| formula | symmetry | theory | remark | ω_max(Γ) [cm-1] |
|---|---|---|---|---|
| BaMgAg2Nb2O8 | P-3 | MACE-MPA-0 (machine-learned potential) | without LO-TO splitting | 781 |
| Ag5Si | C2/m | SevenNet-l3i5 (machine-learned potential) | without LO-TO splitting | 251 |
| Hg2ZnTe3 | Cmc2_1 | PET-MAD-S 1.6+D3(BJ) (machine-learned potential) | without LO-TO splitting | 183 |
| Pd4In | Imma | PBEsol | without LO-TO splitting | 232 |
| ordered Ba0.5Sr0.5O2 | C2/m | SevenNet-0 (machine-learned potential) | without LO-TO splitting | 894 |
| AgSrBaSb | F-43m | AM05 | without LO-TO splitting | 107 |
| Fe3HoB2 | P6/mmm | MACE-MPA-0 (machine-learned potential) | without LO-TO splitting | 634 |
| PbHgCu2S4 | I-42m | PET-MAD-S 1.6 (machine-learned potential) | without LO-TO splitting | 297 |